Calculated properties

## LuAlBr2Cl4 (space group P1)
rVV10 results
volume: 27.1 Å³/atom

## Zr2Ta3CN4 (space group P3m1)
DFT (PBEsol) results
bulk modulus: 293 GPa

## cubic barium fluoride, fluorite (C1) input geometry
DFT (PBEsol) results
formation energy: -3.93 eV/atom
experiment: formation enthalpy = -1207.1 kJ/mol, or -4.1703 eV/atom (298 K)

## Ba3CaN2O (space group P4/mmm)
HSE06 hybrid DFT results
volume: 24.5 Å³/atom

## Hf2CuSb3 (space group P-4m2)
PET-OMat-S (machine-learned potential) results
remark: without LO-TO splitting
highest zone-center phonon: 161 cm-1

## WPb2CaO6 (space group C2/m)
QSGW results
computed band gap: 3.80 eV

## HgMgBe2Se4 (space group I-4)
WC results
volume: 21.6 Å³/atom

## Ba3GeN (space group Pm-3m)
PET-OMAD-S (machine-learned potential) results
lowest optical phonon at the zone centre (negative if imaginary): -109.1 cm⁻¹